When the band of the bend of OH bonded to Si (mixed with the Si-O stretch of OH bonded to Si; the higher in wavenumber of 2 such; one mode per cell) at the reacting site before the step O-HfCl3* + MeNH2 → O-HfCl2(NHMe)* + HCl (earlier: HfCl4 binds at O-H and loses Cl as HCl) on α-cristobalite SiO2(101) surface with 4.9 single silanol groups per nm² (1.6 nm² supercell) is calculated with rev-vdW-DF2 (remark: such values missed their lab check in r2SCAN+rVV10), the ω_harm is 895 cm-1.
When a gain peak (mostly the Si-H stretch of SiH bonded to three Si; the lower in wavenumber of 2 such) in the infrared difference spectrum (after less before, reacting groups only, field normal to the surface, 20 cm-1 line width) of the step SiCl4(g) → SiCl3* + Cl* (at two bonded surface atoms (bare Si and bare Si)) on otherwise hydrogen-terminated Si(110) surface (1.3 nm² supercell) is calculated with r2SCAN+rVV10 (remark: the product may have lower forms), the ω_harm is 2185 cm-1.
When the band of the less bonded N-H stretch of hydrogen-bonded NH2 bonded to Hf and Si (one mode per cell) at the reacting site before the step N-HfCl2(NH2)* + NH3 → N-HfCl(NH2)2* + HCl (earlier: HfCl4 binds at N-H and loses Cl as HCl, then NH3 replaces the grafted group's Cl with NH2, releasing HCl) on (0001)-oriented β-Si3N4 with 6.0 NH2 and 6.0 NH surface species per nm² (1.5 nm² supercell) is calculated with r2SCAN+rVV10 (remark: such values missed their lab check in r2SCAN+rVV10), the ω_harm is 3514 cm-1 and the harmonic wavenumber with deuterium substituted for hydrogen is 2578 cm-1.
When the Si_Hf–Si_Hf complex in HfSiO4 (space group I41/amd) (charge +2, C1 symmetry, local vibrational mode: the 3rd highest of 4 found about its light atoms, in a phonon gap) is calculated with RPBE at r2SCAN's lattice (remark: its lab check passed, but had no case like this; further local modes may be missing), the harmonic vibrational wavenumber is 725 cm-1.
We ran r2SCAN+rVV10 on the band of the C-C stretch of CH3 bonded to C (2 modes per cell) at the reacting site after the step O-H* + AlEt3 → O-AlEt2* + C2H6 on hydroxylated monoclinic HfO2(-111) slab carrying 2.3 bridging and 2.3 terminal OH groups per square nanometer (1.3 nm² supercell) (remark: such values missed their lab check in r2SCAN+rVV10; the product may have lower forms) and found that its intensity-weighted average harmonic wavenumber is 1004 cm-1 and its harmonic wavenumber with deuterium substituted for hydrogen is 871 cm-1.
We ran RPBE at r2SCAN's lattice on Mn on Ga's site next to interstitial N in wurtzite GaN (space group P63mc) (charge -1, Cs symmetry, local vibrational mode: the highest of 3, mainly a stretch of N-N) and found that its harmonic vibrational wavenumber is 1082 cm-1.
We ran PBEsol on the band of the scissor of CH2 bonded to two C (2 modes per cell) at the reacting site after the step Ru(EtCp)2 → C14H17Ru* + H* (Ru(EtCp)2 dissociates at a C-H bond of an ethyl's CH3) on clean Ir(111) surface (1.0 nm² supercell) (remark: such values missed their lab check in r2SCAN+rVV10; the product may have lower forms) and found that its intensity-weighted average harmonic wavenumber is 1377 cm-1.
When the band of the scissor of SiH2 bonded to two O (one mode per cell) at the reacting site after the step O-H* + O-SiH3* → (O)2SiH2* + H2 (earlier: SiH3(NiPr2) binds at O-H and loses NiPr2 as HNiPr2) on amorphous InGaZnO4 with 6.9 OH per nm² (1.2 nm² cell) is calculated with PBEsol (remark: such values missed their lab check in r2SCAN+rVV10; one small patch, and a learned potential made the glass; the product may have lower forms), the ω_harm is 946 cm-1.
When the F_i–v_Si complex in 4H-SiC (4H polytype, charge -2, Cs symmetry, local vibrational mode: the only one, mainly a stretch of C-F) is calculated with RPBE at r2SCAN's lattice (remark: may lie within the host's longitudinal optical band), the harmonic vibrational wavenumber is 935 cm-1.
We ran rev-vdW-DF2 on the band of the C-C stretch of CH bonded to two C and Ru (the higher in wavenumber of 2 such; 2 modes per cell) at the reacting site after the step RuCp2 → Ru(C5H5)* + C5H5* on clean Cu(111) surface (0.9 nm² supercell) (remark: such values missed their lab check in r2SCAN+rVV10; the product may have lower forms) and found that its intensity-weighted average harmonic wavenumber is 1339 cm-1.
We ran PBEsol on the band of the bend of SiH bonded to three Ru (the lower in wavenumber of 2 such; one mode per cell) at the reacting site after the step SiH3(NiPr2) → SiH3* + NiPr2* on clean Ru(0001) surface (1.0 nm² supercell) (remark: such values missed their lab check in r2SCAN+rVV10; the product may have lower forms) and found that its ω_harm is 535 cm-1.
We ran r2SCAN+rVV10 on the band of the Mo-F stretch of F bonded to Mo and W (mixed with the W-F stretch of F bonded to Mo and W; 2 modes per cell) at the reacting site after the step WF4* → WF3* + F* (earlier: WF6 dissociates at its bond to F, then the fragment gives F to the face) on clean Mo(110) surface (1.1 nm² supercell) (remark: such values missed their lab check in r2SCAN+rVV10; the product may have lower forms) and found that its intensity-weighted average harmonic wavenumber is 358 cm-1.
When the band of the Ge-O stretch of OH bonded to Ge (2 modes per cell) at the reacting site after the step O-H* + Hf(NEtMe)4 → O-Hf(NEtMe)3* + HNEtMe on (2×1)-reconstructed Ge(100) surface with each dimer capped by one OH and one H and all OH on the same side of the row (1.3 nm² supercell) is calculated with r2SCAN+rVV10 (remark: the product may have lower forms), the intensity-weighted average harmonic wavenumber is 663 cm-1 and the harmonic wavenumber with deuterium substituted for hydrogen is 653 cm-1.
We ran PBEsol at r2SCAN's lattice on the Sn_Zn–Si_Zn complex in ZnO (charge +2, Cs symmetry, local vibrational mode: the highest of 6, mainly a stretch of O-Si) (remark: its lab check passed, but had no case like this) and found that its harmonic vibrational wavenumber is 847 cm-1.
When the band of the O-H stretch of OH bonded to Si (one mode per cell) at the reacting site after the step O-H* + Hf(NMe2)4 → O-Hf(NMe2)3* + HNMe2 on Si0.5Ge0.5(100), with OH on each dimer's Si and H on its Ge, on alternate sides of the row (1.2 nm² cell) is calculated with rev-vdW-DF2 (remark: one random arrangement of the alloy; the product may have lower forms), the ω_harm is 3658 cm-1.